Computed values

PBEsol predicts that a sheet of Hf3S3Se2Te has a work function of 5.1 eV.